Q: What does ωB97X-D3(BJ) give for the reactant complex (RC) for the ligand-exchange reaction MoO₂F₂ + BH₃ → MoH(O)₂F + BH₂F in the gas phase (singlet)?
A: The B-F distance (bond that the reaction forms) is 3.30 Å and the B-F Mayer bond order (bond that the reaction forms) is 0.00.

Task: estimate the r2SCAN-D4//ωB97X-D3(BJ) result for the gas-phase dissociative ionization e⁻ + InCl(NMe3) → InCl + NMe3⁺ + 2 e⁻ (remark: not checked against measurements).
Answer: thermochemical threshold energy at 0 K 8.08 eV

Task: estimate the RPBE result for Co on Al's site in Al3Nb in I4/mmm (the 4d Al site, D022 structure) (remark: not checked against measurements).
Answer: formation energy relative to that of Co's most stable site (extreme Al-rich limit, where a native defect costs no energy) 2.09 eV, formation energy relative to that of Co's most stable site (extreme Nb-rich limit, where a native defect costs no energy) 0.00 eV and formation energy relative to that of Co's most stable site (chemical potentials midway between their two extremes) 0.18 eV

Task: estimate the PBEsol on rescaled r2SCAN geometries (VASP) result for substitutional Sb on the Au site at the (111) intrinsic stacking fault in gold in Fm-3m, No. 225 (relative to its site in the bulk) (remark: not checked against measurements).
Answer: site energy (1.2 Å from the fault's middle, in hexagonal stacking) -0.134 eV and site energy (3.6 Å from the fault's middle, in cubic stacking) -0.068 eV

Task: estimate the r2SCAN with HSE06 band edges + a hydrogenic model with r2SCAN's band mass result for Alᵢ in zinc-blende Ge₀.₅Si₀.₅ (remark: a lower state may be missing).
Answer: transition level above valence band (+1/0) 1.07 eV and transition level below conduction band (+1/0) 0.02 eV

Task: estimate the PBEsol ΔSCF on r2SCAN geometries result for an O atom (bonded to 3 Hf at 2.07 to 2.27 Å; 2.3 Å from the defect's centre; 4.7 Å into the monoclinic HfO2(010) from the electrode's outer plane) at an O vacancy (4.3 Å into the monoclinic HfO2(010) from the electrode's outer plane) in a stack of stack of HfO₂ (monoclinic, (010) orientation) between TiN(001) electrodes with its oxygen content raised by 3.7 atoms/nm² (remark: atoms' shifts narrowly missed their lab check; one small model of the interface; includes a wider rearrangement of the stack).
Answer: core-level O 1s binding-energy shift (relative to the same atom without the defect) -0.04 eV, initial-state part of the O 1s shift (relative to the same atom without the defect) 0.11 eV and final-state (screening) part of the O 1s shift (relative to the same atom without the defect) -0.15 eV

Task: estimate the RPBE//r2SCAN+rVV10 result for the removal of one surface atom as MoCl4(g) on initially bare Mo(100), after adsorbing 10.1 Cl per nm² (0.79 nm² cell) (remark: not checked against measurements; an upper bound; r2SCAN+rVV10's magnetism here may be an artefact).
Answer: removal energy (at the easiest site found, with any ligands taken from the surface) 3.47 eV

Q: What does scalar-relativistic r2SCAN give for a free pair of neutral sodium and cesium atoms (lowest electronic state found, the interaction energy over the bare nuclei's repulsion) (remark: not checked against measurements)?
A: The screening function (2 Å apart) is 0.00101, the screening function (2.2 Å apart) is 0.000618, the screening function (2.4 Å apart) is 0.000374, the screening function (2.6 Å apart) is 0.000211, the screening function (2.8 Å apart) is 9.07e-05 and the screening function (3 Å apart) is -3.3e-06.

Task: estimate the HSE06 hybrid DFT result for N on O's site in amorphous In-Ga-Zn oxide (In:Ga:Zn = 1:4:1) (at an O site originally bonded to Ga at 1.85 Å, Ga at 1.90 Å, Ga at 2.13 Å, Zn at 2.20 Å) (remark: a learned potential made the glass; not checked against measurements, and a related check on crystals missed; one site in one model).
Answer: reaction energy of filling the O vacancy (negative if favourable) (from ½N2, charge 0 when empty and -1 when filled, Fermi level at the conduction band minimum) -0.17 eV and reaction energy of filling the O vacancy (negative if favourable) (from ½N2, charge +2 when empty and -1 when filled, Fermi level at the conduction band minimum) -0.35 eV

Task: estimate the HSE06 on r2SCAN geometries result for a Ga atom (neighbours O at 1.85, 1.86 and 1.86 Å; nearest metal In at 2.89 Å; 1.96 Å from the defect) with the most spin in its sphere at an O vacancy holding one H (charge 0; as H on metal; the missing O was bonded to 1 In, 2 Ga and 1 Zn; nearest metals In at 1.8 Å, Ga at 2.0 Å, Zn at 2.2 Å, Ga at 2.5 Å and Ga at 3.5 Å) in amorphous In-Ga-Zn-O (In:Ga:Zn = 3:2:1) (remark: a learned potential made the glass; it may ionize in a larger cell; this form is never the stable one in HSE06).
Answer: net s spin on the atom (in its PAW sphere) 0.063 electrons, net p spin on the atom (in its PAW sphere) 0.073 electrons and net d spin on the atom (in its PAW sphere) 0.010 electrons

Task: estimate the PBEsol on HSE06 geometries result for Al on Ti's site in rutile TiO2 in P42/mnm (charge +1, spin 1, about Cs symmetry, nucleus: Al with 6 O at 1.87 to 1.95 Å, part of the defect, 1.95 Å from the atom with the most spin) (remark: the isotropic part lacks core polarization).
Answer: isotropic ²⁷Al hyperfine coupling a -16.7 MHz and axial ²⁷Al hyperfine coupling b (A∥ = a + 2b) -0.33 MHz

Task: estimate the LAK on r2SCAN geometries result for an O atom (bonded to 4 In and 1 Zn; 3.77 Å from the defect) at interstitial H (charge +1; as a hydroxyl; nearest metals In at 2.7 Å, Ga at 2.7 Å, In at 2.7 Å, In at 2.8 Å and In at 2.9 Å) in amorphous In-Ga-Zn-O (In:Ga:Zn = 4:1:1) (remark: such values missed their lab check; a learned potential made the glass).
Answer: quadrupole coupling C_Q of ¹⁷O 0.69 MHz

Task: estimate the r2SCAN+rVV10//rev-vdW-DF2 result for cleavage of Al(C₂H₅)Cl₂* into AlCl₂* and C₂H₅* on γ-TiAl(110) terminated by Al (remark: the same calculation in rev-vdW-DF2 missed its lab check; only an estimate, as no saddle converged; the slab's lower magnetic state isn't used).
Answer: activation barrier from the adsorbed reactant 0.39 eV and energy of the transition state relative to the gas-phase reactant -1.55 eV

Q: What does DFT (PBEsol) give for the band of the bend of CH bonded to two C (mixed with the skeletal bend at C bonded to two C and Si; the 6th highest in wavenumber of 7 such; one mode per cell) at the reacting site after the step O-H* + SiPh(OMe)3 → O-SiPh(OMe)2* + MeOH on hydroxylated α-cristobalite SiO₂(101) (single silanols, 4.9 OH/nm²) (1.6 nm² cell) (remark: not checked against measurements; the product may have lower forms; rough, from few k-points)?
A: The infrared intensity (per cell, summed over both in-plane directions) is 23 km/mol.

Q: What does DFT (PBEsol) give for the aluminum adatom on a (101)-oriented, Al-terminated surface of Os₂Al₃-structure Ru₂Al₃ (ideal cut, lowest-energy termination) (remark: the same calculation in r2SCAN missed its lab check on pure metals' adatoms; this ideal face wouldn't be stable in equilibrium; uses lower magnetic states in which it wasn't relaxed)?
A: The migration barrier (along [010]) is 1.04 eV.

Task: estimate the r2SCAN meta-GGA result for a Zn atom (bonded to 4 O; to 3 O without the defect; 2.38 Å from the defect) at interstitial H (charge -1; as a hydroxyl; nearest metals Zn at 2.4 Å, Zn at 2.5 Å, Zn at 2.6 Å, In at 3.1 Å and Ga at 3.3 Å) in InGaZnO₄ (amorphous, low density, 5.24 g/cm³) (remark: not checked against measurements; a learned potential made the glass; metals trap two of the electrons, and in HSE06 such forms are almost never as stable as charge +1; includes a lasting rearrangement of the glass; without the cell's charged background, about 0.2 eV higher per unit of positive charge; with the core hole its sign may differ).
Answer: initial-state Zn 1s binding-energy shift (relative to its element's mean in the defect-free film) -0.28 eV and initial-state Zn 1s binding-energy shift (relative to the same atom without the defect) -0.73 eV